{"formula": "C18H4Cl4As4S4", "sg": "#2", "case": "at 1 GPa", "xc": "r2SCAN+D3(BJ)", "volume per atom [Å3/atom]": 14.9}
{"formula": "B2BiKO6", "sg": "#148", "xc": "PBEsol", "volume per atom [Å3/atom]": 13.5}
{"formula": "F3P", "sg": "#40", "xc": "optB88-vdW", "volume per atom [Å3/atom]": 17.0}
{"formula": "Ti3NbCoAl5", "sg": "P4mm", "xc": "r2SCAN", "volume per atom [Å3/atom]": 15.2}
{"formula": "Cu2HgSnTe4", "sg": "#82", "xc": "LDA", "volume per atom [Å3/atom]": 28.7}
{"formula": "CaFe4Ge4La", "sg": "#123", "xc": "HSE06", "remark": "doubtful: the cell isn't fully relaxed", "volume per atom [Å3/atom]": 19.1}
{"formula": "BiPbPd6", "sg": "#123", "xc": "r2SCAN", "volume per atom [Å3/atom]": 17.0}
{"formula": "SSc2Te2", "sg": "#166", "case": "+1.6% biaxial strain in the (0001) plane", "xc": "rev-vdW-DF2", "volume per atom [Å3/atom]": 25.8}